DFT results

[PBE+D3(BJ)] Zr₂Se₃S (Cm): mean distance from the Zr site to its 6 nearest neighbours = 2.654 Å
[PBE+D3(BJ)] VZr₂S₂Se₄ (C2/m): mean distance from the Zr site to its 6 nearest neighbours = 2.643 Å
[PBEsol] HfW2ZrO8 (P2/m): mean distance from the Zr site to its 6 nearest neighbours = 2.130 Å
[PBE] ZrGe₄SiN₈ (C2/m): mean distance from the Zr site to its 6 nearest neighbours = 2.139 Å
[r2SCAN] ZrMo3N4 (P2/m): mean distance from the Zr site to its 6 nearest neighbours = 2.254 Å
[r2SCAN] zirconium niobium nitride (ZrNb₂N₃) (C2/m): mean distance from the Zr site to its 6 nearest neighbours = 2.235 Å
[PBEsol] ZrGeSi₂O₈ (Pm): mean distance from the Zr site to its 6 nearest neighbours = 2.054 Å
[r²SCAN+D3(BJ)] SnZrSSe₃ (Pm): mean distance from the Zr site to its 6 nearest neighbours = 2.669 Å